PBEsol run on Pb2TiSnO6 (Pmm2) finished: volume = 13.2 Å^3/atom